| Compound | Case | Method | Remark | Result |
|---|---|---|---|---|
| clean copper (111) surface | reaction C2H5S2* → C2H5S* + S* at a full inhibitor layer of 1,2-ethanedithiol (bound by ethanedithiol → C2H5S2* + ½ H2; 6.1 per nm²), cell footprint 1.48 nm² | r²SCAN+rVV10 | this method missed its lab check on layers' densities and losses; a surface atom is also pulled from its site | activation barrier 1.26 eV |
| Ge(100)-(2×1), with one H on each dimer atom | reaction Ge-H* + HfCl4 → Ge-HfCl3* + HCl, 1.28 nm² cell | optB88-vdW//r²SCAN+rVV10 | r2SCAN+rVV10 missed its lab check on barriers | activation barrier (from the adsorbed state) 1.46 eV; transition-state energy (relative to the separated reactants) 0.83 eV |
| bare TiN(100) | reaction Mo(cht)(CO)3 → C10H7MoO3* + H* (by C-H scission, on the surface's metal atoms; Mo(cht)(CO)3 = tricarbonyl(cycloheptatriene)molybdenum) at a full inhibitor layer of ethanol (bound by EtOH → C2H5O* + ½ H2; 6.7 per nm²), 1.78 nm² cell | optB88-vdW//r²SCAN+rVV10 | not checked against measurements; from a constrained structure, not a true saddle; its electronic state is in doubt; other bonds change too | activation barrier (from the adsorbed state) 3.40 eV |
| a-Si₃N₄ (F: 4.3 nm⁻², NH: 4.3 nm⁻²) | reaction Ru(dmbd)(CO)3 → RuC9H10O3* (in which the surface's Si-N bond parts; Ru(dmbd)(CO)3 = tricarbonyl(2,3-dimethylbutadiene)ruthenium), cell footprint 1.16 nm² | optB88-vdW//r²SCAN+rVV10 | r2SCAN+rVV10 missed its lab check on barriers; its edge-sharing tetrahedra may be unusually reactive; one patch of a glass that a learned potential made; the slab has a lower form | activation barrier (from the adsorbed state) 2.06 eV; transition-state energy (relative to the separated reactants) 1.09 eV |
| aminated m-HfO₂(001) with 3.8 bridging NH₂/nm² and 3.8 bridging OH/nm² | reaction N-H* + MoO2Cl2 → N-MoO2Cl* + HCl, cell footprint 1.06 nm² | optB88-vdW//r²SCAN+rVV10 | r2SCAN+rVV10 missed its lab check on barriers; a higher saddle may lie on the way; the slab has a lower form | activation barrier (from the adsorbed state) 1.11 eV; transition-state energy (relative to the separated reactants) -0.57 eV |
| H-capped silicon (100)-(2×1) surface, one H on each atom of the dimers | reaction Si-H* + Hf(OiPr)4 → Si-OiPr* + HfH(OiPr)3 (Hf(OiPr)4 = tetraisopropoxohafnium), cell footprint 2.36 nm² | r²SCAN+rVV10 | this method missed its lab check on barriers | activation barrier (from the adsorbed state) 0.91 eV; transition-state energy (relative to the separated reactants) 0.16 eV |
| amorphous WO₃ with 4.1 × 10¹⁴ OH/cm² (model of W native oxide) | reaction Mo(NMe2)4 → Mo(NMe2)3* + NMe2* (Mo(NMe2)4 = tetrakis(dimethylamido)molybdenum), cell footprint 1.46 nm² | rev-vdW-DF2//r²SCAN+rVV10 | r2SCAN+rVV10 missed its lab check on barriers; from a constrained structure, not a true saddle; its electronic state is in doubt; one patch of a glass that a learned potential made | activation barrier (from the adsorbed state) 0.50 eV; transition-state energy (relative to the separated reactants) -1.34 eV |
| Si0.5Ge0.5(100), with OH on each dimer's Si and H on its Ge, on alternate sides of the row | reaction Ge-H* + MoOCl4 → Ge-(MoOCl4·H)*, 1.22 nm² cell | HSE06-D3(BJ)//r²SCAN+rVV10 | r2SCAN+rVV10 missed its lab check on barriers; an electron probably moves on adsorption; one random arrangement of the alloy | activation barrier (from the adsorbed state) 1.41 eV |
| α-cristobalite SiO2(101) with 4.9 OCH3 per nm² | reaction MoCl5 → MoCl4* + Cl* (opening one of the surface's Si-O bonds), 1.63 nm² cell | r²SCAN+rVV10 | this method missed its lab check on barriers; a lower path may exist | activation barrier (from the adsorbed state) 2.95 eV; transition-state energy (relative to the separated reactants) 2.13 eV |
| bare Pt(111) | reaction C5H4N* + H2O → pyridine + OH* at a full inhibitor layer of pyridine (bound by pyridine → C5H4N* + ½ H2; 4.2 per nm²), 1.67 nm² cell | rev-vdW-DF2//r²SCAN+rVV10 | r2SCAN+rVV10 missed its lab check on layers' densities and losses | activation barrier (from the adsorbed state) 1.66 eV; transition-state energy (relative to the separated reactants) 1.41 eV; reaction energy (from the separated reactants to the adsorbed products) 0.96 eV; reaction energy (from the separated reactants to the separated products) 1.46 eV; desorption energy of the gaseous product 0.50 eV |
| clean (110) surface of NiAl | reaction Hf(MeCp)2Me(OMe) → Hf(MeCp)2Me* + OMe* (Hf(MeCp)2Me(OMe) = methoxo(methyl)bis(methylcyclopentadienyl)hafnium), cell footprint 0.92 nm² | r²SCAN+rVV10 | this method missed its lab check on barriers; a lower path may exist; crowded by its periodic images | activation barrier (from the adsorbed state) 1.26 eV; transition-state energy (relative to the separated reactants) 0.09 eV |
| bare Co(0001) | reaction RuCp2 → Ru(C5H5)* + C5H5* (RuCp2 = bis(cyclopentadienyl)ruthenium), 0.84 nm² cell | r²SCAN+rVV10 | this method missed its lab check on barriers; a higher saddle may lie on the way; crowded by its periodic images; the adsorbed molecule has a nearly broken bond | activation barrier (from the adsorbed state) 0.92 eV |
| clean tungsten (110) surface | reaction Hf(NMe2)4 → C8H23HfN4* + H* (by C-H scission; Hf(NMe2)4 = tetrakis(dimethylamido)hafnium) at a full inhibitor layer of phenol (bound by phenol → C6H5O* + ½ H2; 2.7 per nm²), less one molecule per cell,, cell footprint 1.48 nm² | optB88-vdW//r²SCAN+rVV10 | not checked against measurements; an unconfirmed saddle; its electronic state is in doubt | activation barrier (from the adsorbed state) 0.72 eV |
| Mo native oxide, modeled as a-MoO₃ with 4.1 OH/nm² | reaction C4H12NSi* + H2 → C4H13NSi + H* at a full inhibitor layer of bis(dimethylamino)dimethylsilane (bound by SiMe2(NMe2)2 + H* → SiC4H12N* + C2H7N; 2.0 per nm²), cell footprint 1.46 nm² | optB88-vdW//r²SCAN+rVV10 | r2SCAN+rVV10 missed its lab check on layers' densities and losses; from a constrained structure, not a true saddle; one patch of a glass that a learned potential made | activation barrier (from the adsorbed state) 1.75 eV; transition-state energy (relative to the separated reactants) 1.57 eV |
| bare Ru(0001) | reaction Si(NCO)4 → Si(NCO)3* + NCO*, 1.01 nm² cell | r²SCAN+rVV10 | this method missed its lab check on barriers; a lower path may exist | activation barrier (from the adsorbed state) 0.98 eV; transition-state energy (relative to the separated reactants) -1.88 eV |
| amorphous Al2O3 with 7.2 OH per nm² | reaction C10H23OSi* + H2 → C10H24OSi + H* at a full inhibitor layer of (dimethylamino)dimethyl(octyl)silane (bound by SiMe2(nOct)(NMe2) + H* → SiC10H23* + C2H7N; 2.7 per nm²), 1.11 nm² cell | rev-vdW-DF2//r²SCAN+rVV10 | r2SCAN+rVV10 missed its lab check on layers' densities and losses; crowded by its periodic images; includes a surface proton's move; one patch of a glass that a learned potential made; the slab has a lower form | activation barrier (from the adsorbed state) 1.77 eV |
| clean molybdenum (110) surface | reaction Ru(acac)2(CO)2 → C12H13O6Ru* + H* (by C-H scission; Ru(acac)2(CO)2 = bis(acetylacetonato)dicarbonylruthenium), cell footprint 1.54 nm² | r²SCAN+rVV10 | this method missed its lab check on barriers; a lower path may exist; the adsorbed molecule has a nearly broken bond | activation barrier (from the adsorbed state) 0.48 eV |
| OH-covered wurtzite CoO(0001) (5.7 bridging OH/nm²) as a model for the native oxide on Co | reaction O-H* + Mo(cht)(CO)3 → O-Mo(CO)3(cht·H)* (Mo(cht)(CO)3 = tricarbonyl(cycloheptatriene)molybdenum), cell footprint 1.40 nm² | r²SCAN+rVV10 | this method missed its lab check on barriers; includes a rearrangement of the surface; the adsorbed molecule has a nearly broken bond | activation barrier (from the adsorbed state) 1.20 eV |
| amorphous Si2N2O with 1.7 NH2, 3.4 OH and 3.4 NH per nm² | reaction O-H* + Hf(OtBu)4 → O-Hf(OtBu)3* + tBuOH (Hf(OtBu)4 = tetrakis(tert-butoxo)hafnium), 1.18 nm² cell | ωB97M-V//r²SCAN+rVV10 | r2SCAN+rVV10 missed its lab check on barriers; a lower, reacted state exists; crowded by its periodic images; its edge-sharing tetrahedra may be unusually reactive; one patch of a glass that a learned potential made; the slab has a lower form | activation barrier (from the adsorbed state) 0.41 eV |
| hydroxylated w-ZnO(0001) with 5.6 bridging OH nm⁻² | reaction O-H* + HfCp(NMe2)3 → O-Hf(C5H5)(NMe2)2* + HNMe2 (HfCp(NMe2)3 = (cyclopentadienyl)tris(dimethylamido)hafnium), cell footprint 1.08 nm² | r²SCAN+rVV10 | this method missed its lab check on barriers; a lower path may exist; a lower, reacted state exists; includes a rearrangement of the surface; other bonds change too; the adsorbed molecule has a nearly broken bond; the polar slab has an unscreened field | activation barrier (from the adsorbed state) 0.11 eV |
| GaN(0001) with 0.75 ML OH + 0.25 ML H₂O on the surface Ga atoms | reaction O-H* + Ru(tmm)(CO)3 → O-Ru(CO)3(tmm·H)* (Ru(tmm)(CO)3 = tricarbonyl(trimethylenemethane)ruthenium), cell footprint 1.05 nm² | HSE06-D3(BJ)//r²SCAN+rVV10 | r2SCAN+rVV10 missed its lab check on barriers; other bonds change too; the polar slab has an unscreened field; the slab has a lower form | activation barrier (from the adsorbed state) 1.34 eV; transition-state energy (relative to the separated reactants) 0.81 eV |
| amorphous Ta₂O₅ with 4.7 OH per nm² plus the O-MoOCl₃* groups left by O-H* + MoOCl₄ → O-MoOCl₃* + HCl | reaction MoOCl3* + H2 → MoHOCl2* + HCl, cell footprint 1.27 nm² | ωB97M-V//r²SCAN+rVV10 | not checked against measurements; a lower path may exist; one patch of a glass that a learned potential made; the precursor's own reaction is doubtful; the slab has a lower form | activation barrier (from the adsorbed state) 1.14 eV; transition-state energy (relative to the separated reactants) 1.05 eV |